Computed values

ScHBr2 + AlH3 → ScH2Br + AlH2Br (gas-phase ligand exchange) by ωB97X-D3(BJ) → length of the newly formed Sc–H bond in the first product 1.80 Å, Sc–H Mayer bond order in the first product (new bond) 0.96, q_Hirshfeld(Sc) in product 1 0.69 e, r(Al–Br) for the bond formed in the second product 2.25 Å, Mayer bond order between the newly bonded Al and Br atoms in the second product 1.18, partial atomic charge of aluminum in the second product (Hirshfeld method) 0.49 e